Computed values

MACE-MPA-0 (machine-learned potential) predicts that Pt3Se2S6 (P1) (remark: doubtful: the cell and its end members may not have kept one structure) has a ΔH_mix relative to Pt3Se8 (R-3) and Pt3S8 (R-3) of 22.21 meV/atom.

GFN1-xTB (tight binding) predicts that Pt3Se4S4 (R3) (remark: doubtful: the cell and its end members may not have kept one structure) has a ΔH_mix relative to Pt3Se8 (R-3) and Pt3S8 (R-3) of -35.98 meV/atom.